Computed values

bare rutile TiO2(110), ordered monolayer of the carboxylic acid C13H26O2 (R-COOH → RCOO* + H*, R = dodecyl, H* on a surface anion)
functional: rev-vdW-DF2
remark: this kind of calculation missed its lab check; sensitive to the slab's thickness; at one density or more, not every molecule is bonded to the surface; at one density or more, protons moved, so the layer isn't quite the equation's product
optimal packing density among 2.61, 3.49 and 5.23 (lowest energy per molecule): 2.61 molecules/nm²

Ruddlesden-Popper-type Ba5Hf4O13, I4/mmm, cell relaxed at zero pressure
functional: PBEsol
remark: not checked against measurements; its symmetry isn't settled
ω_min of the optical phonons at Γ (44-atom cell, nonanalytic term excluded): 14 cm-1
highest Γ-point optical phonon frequency (44-atom cell, without LO-TO splitting): 817 cm-1

Ir(111) (clean surface), Mo atom (in Cl3Mo; bonded to 3 Cl, and to 3 Ir of the surface) of the adsorbed product of the step MoCl4* → MoCl3* + Cl* (earlier: MoCl5 dissociates at its bond to Cl), coverage 0.98 × 10¹⁴ cm⁻²
functional: r2SCAN ΔSCF on r2SCAN+rVV10 geometries
remark: its lab check passed, but had no case like this; its calibration, in a metal, may not carry over; the product may have lower forms; less sure for a transition metal in a compound
Mo 3d5/2 core-level binding energy (CLBE, Fermi-level reference, aligned to one measured peak): 228.68 eV

amorphous In-Ga-Zn-O (In:Ga:Zn = 1:3:6), O atom (neighbours Zn at 2.03 Å (which has 4 O), Zn at 2.03 Å (4 O), In at 2.16 Å (6 O), In at 2.16 Å (5 O)), non-defective cell, melt-quench realization 6, spectrum broadened by 1 eV, photon energies calibrated using the experimental ZnO peak
functional: LAK with a full core hole on r2SCAN geometries
remark: not checked against measurements; a learned potential made the glass
absolute height of the 1st of 3 peaks in the oxygen K-edge absorption spectrum: 1.16 Mb
σ_abs at O K-edge peak 2 of 3: 0.87 Mb
O K-edge NEXAFS cross section at the 3rd of 3 maxima: 0.31 Mb

gaseous GeH2(py), name: dihydrido(pyridine)germanium
functional: binary-encounter-Bethe (BEB) theory on G0W0 levels//ωB97X-D3(BJ)
remark: not checked against measurements
electron energy at the peak of the ionisation cross section: 66 eV

amorphous indium-zinc oxide (1:3 In:Zn), O atom (neighbours Zn at 2.00 Å (which has 3 O), Zn at 2.04 Å (4 O), In at 2.12 Å (5 O), In at 2.17 Å (6 O); 2.07 Å from the defect) at an O vacancy holding one H (charge +1; as H on metal; the missing O was bonded to 3 In and 1 Zn; nearest metals In at 2.0 Å, In at 2.3 Å, Zn at 2.6 Å, In at 2.7 Å and In at 3.6 Å)
functional: r2SCAN
remark: such values missed their lab check; a learned potential made the glass
C_Q (e²qQ/h) of ¹⁷O: -3.20 MHz
quadrupolar asymmetry parameter ηQ: 0.72

4H-SiC(0001), with one OH on each top Si atom, band of the Si-O stretch of OH bonded to Si (the lower in wavenumber of 2 such; 10 modes per cell) at the reacting site before the step O-H* + HfCl4 → O-HfCl3* + HCl, 1.0 nm² cell
functional: r2SCAN+rVV10
remark: not checked against measurements; an idealized termination
IR band intensity per simulation cell (electric field along the surface normal): 0.7 km/mol

Ge(111), with one H on each top Ge atom, etch step (*Ge)GeH2F → *GeH + GeHF(g) (GeHF leaving), 1.25 nm² cell
functional: HSE06-D3(BJ)//r2SCAN+rVV10
remark: its k-points omit Γ, so the gap may be too wide
slab LUMO energy vs. vacuum after reaction, with any gas-phase product removed: -3.06 eV

strontium fluoride (SrF2) [No. 225], fluorite phase, (111)[11-2] shear deformation with the remaining strain components free to relax
functional: r2SCAN
shear-induced dilatation at 21% shear strain: 0.8 %

gas-phase formation of SiHI2N(CH3)2 and H2 from SiH2I2 and HN(CH3)2 by protonolysis
functional: CCSD(T)//ωB97X-D3(BJ)
remark: the same calculation in ωB97M-V missed its lab check on activation energies; its basis overbinds saddles with such heavy atoms, so the barrier is probably too low
enthalpic barrier at 298 K from infinitely separated reactants along the singlet reaction path: 113.7 kJ mol⁻¹

alpha-alumina, F_{O}–F_{O} center, charge +1, spin 1/2, about C2 symmetry, nucleus: Al with 4 O at 1.80 to 1.99 Å, with the most spin, mean of 2 alike
functional: DD-PBE0 on HSE06 geometries
remark: this charge is never the stable one; the isotropic part lacks core polarization
isotropic hyperfine parameter a for ²⁷Al: 609 MHz
b(²⁷Al) = (A∥ − A_iso)/2: 24.9 MHz

amorphous indium-gallium oxide (2:1 In:Ga), In atom (bonded to 6 O; 3.39 Å from the defect) at an O vacancy (charge +2; the missing O was bonded to 3 In; nearest metals In at 2.2 Å, In at 2.3 Å, In at 2.5 Å, In at 3.4 Å and In at 3.4 Å)
functional: r2SCAN
remark: such values missed their lab check, which had only other elements; a learned potential made the glass
¹¹⁵In C_Q: 197 MHz
quadrupolar asymmetry parameter ηQ: 0.84